Computed values

[DFT (PBEsol)] Mo₂GaC [P6̄m2]: volume = 12.8 Å³/atom
[r2SCAN meta-GGA] InGaAl₄P₆ [P3m1], -3% biaxial strain in the (0001) plane, other dimensions held: energy relative to the unstrained cell = 27.06 meV/atom, mean in-plane stress, positive in tension = -7.209 GPa
[r2SCAN meta-GGA] BaGeSb [P-6m2], on the lattice of BaGeAs: resistivity times mean free path, ρλ (along c) = 31.73 10⁻¹⁶ Ω m²
[SevenNet-0 (machine-learned potential)] lutetium orthoniobate [F4̄3m]: volume = 31.5 Å³/atom
[r²SCAN+D3(BJ)-ATM] B3 beryllium sulphide: volume = 14.3 Å³/atom
[MACE-MPA-0+D3(BJ) (machine-learned potential)] BaSrCaS₃ [C2/m]: transverse speed of sound in a polycrystal = 2.931 km/s, elastic Debye temperature = 321.5 K
[PET-OMat-S (machine-learned potential)] BaCa₂Mg [Fm3̄m]: lowest optical phonon at the zone centre (negative if imaginary) = 93.02 cm⁻¹
[PET-OMat-S (machine-learned potential)] NbWRhCu [Pmm2]: volume = 15.0 Å³/atom
[DFT (PBEsol)] TaNbP2 [Pmm2], +0.75% biaxial strain in the (010) plane (remark: without LO-TO splitting): highest zone-center phonon frequency = 398 cm-1
[PBE0] strontium zirconium oxide [P2₁/m]: calculated band gap = 5.98 eV
[DFT (PBEsol)] Ti₂Ge₂O₇ [C2/m] (remark: without LO-TO splitting): highest zone-center phonon frequency = 972 cm-1
[PET-OMat-S (machine-learned potential)] LaAu4 [I4/mmm]: formation energy = -0.60 eV/atom